Computed values

B3PW91 predicts that monoclinic Cd3ZnSTe2Se (Pm) has a ΔE_mix vs. Amm2 Cd3ZnSTe3 and Amm2 Cd3ZnSSe3 of 19.25 meV atom⁻¹.